1. ZnSiPAs (R3m), -2% biaxial strain in the (0001) plane: SevenNet-l3i5 (machine-learned potential) volume per atom 20 A^3/atom
2. half-Heusler LuPtBi (F-43m): PBEsol volume per atom 24 A^3/atom
3. tetragonal PbAgOF (P4/nmm): SevenNet-l3i5 (machine-learned potential) volume per atom 16 A^3/atom
4. GaAl3PAs3 (R3m), +2% biaxial strain in the (0001) plane: PET-MAD-S 1.6 (machine-learned potential) volume per atom 23 A^3/atom
5. monoclinic ZrTi6N7 (C2/m): GFN1-xTB (tight binding) volume per atom 9 A^3/atom
6. trigonal Y2O2Se (P-3m1): PBE volume per atom 18 A^3/atom
7. monoclinic Ga2B3N3As2 (Cm): PBEsol volume per atom 11 A^3/atom
8. tetragonal SrBiNO2 (I4/mcm), under 5 GPa: PET-OMAD-S (machine-learned potential) volume per atom 14 A^3/atom